Within DFT (r2SCAN), Sc3Fe2Ge4 (space group P-1, #2) is found to have a Bader volume averaged over Sc sites of 11.6 Å^3, a Bader volume averaged over Fe sites of 13.8 Å^3 and a Bader volume averaged over Ge sites of 23.0 Å^3.
Zr4Ga3Ge (space group Pmm2, #25) was studied in DFT (r2SCAN), where its Bader volume averaged over Zr sites equals 16.3 Å^3, its Bader volume averaged over Ga sites equals 21.5 Å^3 and its Bader volume averaged over Ge sites equals 23.2 Å^3.